According to harmonic transition-state theory on r2SCAN+rVV10//rev-vdW-DF2, the reaction Al(CH3CH(CH2)CH3)(EtCp)* → Al(CH3CH(CH2)CH3)* + (EtCp)* on Al-terminated Ni2Al3(10-11) (remark: the same calculation in rev-vdW-DF2 missed its lab check on barriers; no saddle, as the path falls straight to the products) has a 300 °C reverse rate constant per site at unit coverages, log10(k/s⁻¹) of 3.8.

According to HSE06 on r2SCAN geometries, a Ga atom (bonded to 4 O; 3.61 Å from the defect) at an O vacancy holding two H (charge 0; as two H on metals; the missing O was bonded to 1 In and 2 Ga; nearest metals Ga at 2.0 Å, In at 2.0 Å, Ga at 2.4 Å, Ga at 3.0 Å and Ga at 3.2 Å) in amorphous In-Ga-O with In:Ga = 1:5 (remark: such values missed their lab check; a learned potential made the glass; the sign means little, as η is near 1) has a quadrupole interaction constant C_Q of the ⁷¹Ga nucleus of 17.2 MHz.

At the harmonic transition-state theory on rev-vdW-DF2 level, the reaction Al(C2H5)2(Cp)* → Al(C2H5)(Cp)* + C2H5* on Al/Cu-terminated η2-CuAl(001) (axes b < c < a) (remark: this method missed its lab check on barriers) shows a 300 °C reverse rate constant per site at unit coverages, log10(k/s⁻¹) of 8.8 and a log10 of the reactive sticking coefficient at 300 °C of 0.0.

According to PBE0-D3(BJ) on r2SCAN+rVV10 geometries, the reaction Si-N + HCl → Si-Cl + H-N of one molecule with one Si-N bond in Si-rich a-SiN:H with 13 at.% H (Si₅₂N₅₆H₁₆ model) (at one 1.73 Å bond picked as typical, with the attacked Si bonded to 1 H, 2 N and 1 Si, and the leaving N to 3 Si at angles of 108° and 127° to the bond) (remark: the same calculation in r2SCAN+rVV10 missed its lab check on reaction energies; the glass is a bond-switching model; the attacked bond doesn't fully break) has a ΔrE relative to the infinitely separated molecule and glass, negative if exoergic of 0.79 eV.